Computed values

According to PBEsol, Mn₂P (space group P4/nmm, No. 129) (remark: not the ground state) has an elastic constant C13 of 99.25 GPa, an elastic constant C33 of 344.8 GPa, an elastic constant C44 of 102.4 GPa, a largest spin moment on one atom of 2.151 μB and a Poisson's ratio (Hill average) of 0.295. Experimentally, Mn2P (hexagonal, P-62m) has an ordered moment of 0.02 μB (for Mn, 4.2 K, Mn I site). At the HSE06 level, RbBeSb (space group P-6m2) shows an elastic constant C13 of 5.19 GPa, an elastic constant C33 of 50.53 GPa, an elastic constant C44 of 13.50 GPa, a Poisson's ratio (Hill average) of 0.204, a longitudinal speed of sound in a polycrystal of 3.948 km/s and a transverse speed of sound in a polycrystal of 2.408 km/s. According to PBEsol, MgSc₂Se (space group R-3m, No. 166) has an elastic constant C13 of 39.02 GPa, an elastic constant C33 of 79.83 GPa, an elastic constant C44 of 40.35 GPa, a Drude plasma energy (mean over directions) of 2.990 eV, a Drude plasma energy (in the basal plane) of 2.966 eV and a Drude plasma energy (along c) of 3.037 eV. According to HSE06, MnNi₂Pt (space group P4/mmm, No. 123) has an elastic constant C13 of 111.2 GPa, an elastic constant C33 of 192.3 GPa, an elastic constant C44 of 86.93 GPa, a largest spin moment on one atom of 4.225 μB, a Poisson's ratio (Hill average) of 0.307 and a longitudinal speed of sound in a polycrystal of 4.581 km/s. According to PBEsol, LiNaSc₂Te₄ (space group I-4, No. 82) has an elastic constant C13 of 21.24 GPa, an elastic constant C33 of 21.65 GPa, an elastic constant C44 of 5.39 GPa, a Poisson's ratio (Hill average) of 0.423, a longitudinal speed of sound in a polycrystal of 2.705 km/s and a transverse speed of sound in a polycrystal of 0.986 km/s. At the PBEsol level, AuGaZr₂ (space group P4/mmm, No. 123) shows an elastic constant C13 of 112.2 GPa, an elastic constant C33 of 201.8 GPa, an elastic constant C44 of 88.71 GPa, a Drude plasma energy (mean over directions) of 5.057 eV, a Drude plasma energy (in the basal plane) of 5.644 eV and a Drude plasma energy (along c) of 3.606 eV. According to HSE06, MoNiRu₂ (space group P-6m2, No. 187) has an elastic constant C13 of 191.3 GPa, an elastic constant C33 of 477.6 GPa, an elastic constant C44 of 102.1 GPa, a Poisson's ratio (Hill average) of 0.321, a longitudinal speed of sound in a polycrystal of 6.218 km/s and a transverse speed of sound in a polycrystal of 3.193 km/s. At the PBEsol level, AgRh2Si (space group P4/mmm) shows an elastic constant C13 of 149.8 GPa, an elastic constant C33 of 253.0 GPa, an elastic constant C44 of 86.04 GPa, a Drude plasma energy (mean over directions) of 5.546 eV, a Drude plasma energy (in the basal plane) of 5.906 eV and a Drude plasma energy (along c) of 4.745 eV. At the HSE06 level, ZrZnGa2 (space group P4/mmm) shows an elastic constant C13 of 59.68 GPa, an elastic constant C33 of 219.7 GPa, an elastic constant C44 of 67.97 GPa, a Poisson's ratio (Hill average) of 0.225, a longitudinal speed of sound in a polycrystal of 5.290 km/s and a transverse speed of sound in a polycrystal of 3.152 km/s. At the rev-vdW-DF2 level, AsHgSb (space group P3m1, No. 156) shows an elastic constant C13 of 17.24 GPa, an elastic constant C33 of 22.61 GPa, an elastic constant C44 of 14.39 GPa, a Poisson's ratio (Hill average) of 0.264, a longitudinal speed of sound in a polycrystal of 2.304 km/s and a transverse speed of sound in a polycrystal of 1.305 km/s. At the PBEsol level, MgRh₂W (space group P4/mmm, No. 123) shows an elastic constant C13 of 127.4 GPa, an elastic constant C33 of 221.7 GPa, an elastic constant C44 of 124.9 GPa, a Poisson's ratio (Hill average) of 0.260, a longitudinal speed of sound in a polycrystal of 5.189 km/s and a transverse speed of sound in a polycrystal of 2.957 km/s. According to PBEsol, AuCTi₂ (space group R-3m, No. 166) has an elastic constant C13 of 117.6 GPa, an elastic constant C33 of 316.9 GPa, an elastic constant C44 of 69.00 GPa, a Drude plasma energy (mean over directions) of 3.997 eV, a Drude plasma energy (in the basal plane) of 4.484 eV and a Drude plasma energy (along c) of 2.777 eV.